hybrid DFT (HSE06) gives interstitial Si near the interface of SiO2 on Si(001) (model 3) (a-SiO2, 2.3 Å from interface 1, bonding 2 O + 2 Si (charge +2) / 3 Si (charge -2)) (remark: one site in one model; a metastable level; includes a wider rearrangement of the stack; the defect moves or rebonds away from this site; its depth differs with its charge; this method missed its lab check) an E_t − E_v (+2/+1), Si of 0.13 eV, an E_C − E_t (+2/+1, Si) of 0.99 eV, an E_t − E_v (+2/+1), a-SiO2 of 3.58 eV and a trap level (+2/+1) below E_C of a-SiO2 of 3.89 eV.